Calculated properties

When Nb on Hf's site in monoclinic HfO2 (P21/c) (charge -1, spin 1, about C1 symmetry, nucleus: O with 2 Hf at 1.99 to 2.07 Å and 1 Nb at 2.13 Å, 2.13 Å from the atom with the most spin) is calculated with HSE, the smallest-magnitude principal value of the ¹⁷O hyperfine tensor is -0.45 MHz, the intermediate-magnitude principal value of the ¹⁷O hyperfine tensor is 3.40 MHz, the ¹⁷O principal hyperfine coupling constant (largest in magnitude) is 6.20 MHz and the core-polarization contribution to the ¹⁷O isotropic hyperfine coupling constant is 1.33 MHz.